First-principles data

| Formula | Symmetry | Case | Method | Remark | Effective mass of electrons [m₀] |
|---|---|---|---|---|---|
| carbon dioxide | Pbcn | pressurized to 3 GPa | rVV10 | - | 0.75 |
| RuMg2H6 | Fm-3m | ε_[111] = +1%, uniaxial | GGA-PBEsol | - | 0.71 |
| Sc2Se2Te | R3m | - | optPBE-vdW | - | 0.54 |
| MgGaInO4 | R3m | - | LDA | - | 0.24 |
| Zn2SrTl2S4 | C2/m | - | GGA-PBEsol | - | 0.25 |
| gallium tantalate | Imm2 | - | GGA-PBEsol | - | 0.87 |
| La2S2Se | R-3m | - | LDA (VWN) | doubtful | 1.47 |
| Y2ScBiS6 | C2/m | - | r²SCAN | - | 0.38 |
| magnesium indium telluride | Ama2 | - | LDA | - | 0.10 |
| MgHg5S6 | R32 | - | r²SCAN | - | 0.07 |
| AlIn4P4Sb | Imm2 | pressurized to 2 GPa | r²SCAN | - | 0.10 |
| C40H42 | P-1 | - | mBEEF | - | 3.58 |
| BiTlCl6 | R-3m | - | r²SCAN | - | 0.59 |
| Be5Cd3S4Se4 | P3m1 | pressurized to 8 GPa | r²SCAN | - | 0.33 |
| ZnLuF5 | C2/c | - | r²SCAN | - | 0.54 |
| MgZn5S4Se2 | P3m1 | at 1 GPa | AK13 | - | 0.30 |
| ZnPb4S4Te | I4/m | - | r²SCAN | - | 0.23 |
| HfS2O6 | P-3m1 | - | optPBE-vdW | - | 0.89 |
| NbLi3S2Se2 | Cmm2 | - | GGA-PBEsol | - | 1.70 |
| barium dititanate | Pnma | ε_[010] = +1.6%, uniaxial | GGA-PBEsol | - | 2.02 |
| VHfO4 | C2/m | - | r²SCAN | doubtful | 4.19 |
| Ag5FI4 | I4/mmm | - | r²SCAN | - | 0.22 |
| SnCd2SiP4 | I-4 | - | r²SCAN | - | 0.14 |
| C7H4Br2O | P21/m | under biaxial strain of +3% in the (010) plane, other dimensions fixed | r2SCAN+D3(BJ) | - | 4.81 |
| C7BrF4N | Pna21 | pressurized to 3 GPa | HSE06+D3 | - | 2.65 |
| H3CdSI3 | P1 | - | r2SCAN+D3(BJ) | - | 0.29 |
| iron(II) niobate | P42/mnm | - | r2SCAN+rVV10 | doubtful: the gap is so narrow that the bands may be inverted | 1.35 |
| Ga2In4Se5S | P3m1 | pressurized to 6 GPa | r2SCAN+D3(BJ) | doubtful | 0.13 |
| Sc2Sr2O5 | P4/mmm | in the Sr2Lu2O5 lattice | MS2 | - | 0.79 |
| Na2Sb2SeS3 | R-3m | - | MS-B86bl | - | 0.24 |
| AlSc4AgSe8 | P-42m | uniaxially strained by +2.4% along [100], zero transverse strain | GGA-PBEsol | - | 1.98 |
| MgAg2SiTe4 | I-42m | -1.5% uniaxial strain along [110] | r²SCAN | - | 0.15 |